First-principles data

| Compound | Space group | System | Method | Result |
|---|---|---|---|---|
| CdSnF6 | R-3, rhombohedral | temperature: 300 | Boltzmann equation in PET-MAD, on a structure that the potential relaxed and DFT didn't | orientationally averaged κ_ph at T = 300 K from the BTE with MLIP force constants 2.36 W/(m K); κ_ph at 300 K along the most thermally conductive direction, from the BTE using a machine learning potential (MLP) 2.97 W/(m K); phonon thermal conductivity κ_ph in the direction where it is lowest, from the Boltzmann equation with an ML potential at 300 K 2.05 W/(m K); lattice thermal conductivity anisotropy ratio κ_max/κ_min at 300 K (BTE, machine-learned potential) 1.45; mean phonon thermal conductivity κ_ph at 300 K for isotopically pure material (Boltzmann transport, machine-learned force field) 2.36 W/(m K); average phonon linewidth as a percentage of frequency at 300 K from a BTE calculation with a machine learning potential (MLP) 5.1 % |
| TaOsSb | F-43m | - | r²SCAN, at 300 K with vibrations | equilibrium volume at 300 K (r2SCAN + phonons) 19.90 Å^3/atom |
| Heusler LiIrGa2 | - | - | PBEsol | logarithmic average phonon frequency ω_log 9.3 meV; London magnetic penetration depth of the defect-free crystal 36 nm; superconducting coherence length in the clean limit 171 nm; relative width of the superconducting gap distribution on the Fermi surface 35 %; λ_ep⟨(ħω)²⟩ 165 meV²; superconducting thermodynamic critical field B_c at T = 0 K 41 mT |
| Mg2Pd5Hg2Cd | P4/mmm | - | r2SCAN | theoretical density 10.92 g cm⁻³; energy above the convex hull of competing phases 38 meV atom⁻¹; cohesive energy per atom 3.07 eV atom⁻¹; electronic DOS g(E_F) 0.23 per eV per atom |